First-principles data

[r2SCAN ΔSCF on r2SCAN+rVV10 geometries] amorphous Al2O3 with 7.2 F per nm², surface Al atom (bonded to 3 O and F, and to F of the adsorbate; 3.0 Å below the adsorbate-free surface's top heavy atom) beside reacted HF (split into F (on Al) and H (on O)), coverage 0.90 per nm² (remark: its lab check passed, but had no case like this; one small patch, and a learned potential made the glass; the surface is metastable, as it has a lower form; other products may be lower): Al 2p3/2 binding energy shift relative to the substrate peak = 0.38 eV, initial-state contribution to the Al 2p3/2 core-level shift relative to the substrate peak = 0.02 eV, screening component of the substrate-referenced aluminum 2p3/2 binding-energy shift = 0.36 eV
[r2SCAN ΔSCF on r2SCAN+rVV10 geometries] bare RuAl(110), surface Al atom (bonded to 6 Ru and 4 Al, and to C of the adsorbate; level with the adsorbate-free surface's top heavy atom) beside reacted GaMe3 (split into CH3Ga (on Ru), CH3 (on Ru) and CH3 (on Al and Ru)), coverage 1.00 per nm² (remark: its lab check passed, but had no case like this; other products may be lower): Al 2p3/2 binding energy shift relative to the substrate peak = 0.57 eV, initial-state contribution to the Al 2p3/2 core-level shift relative to the substrate peak = 0.67 eV, screening component of the substrate-referenced aluminum 2p3/2 binding-energy shift = -0.10 eV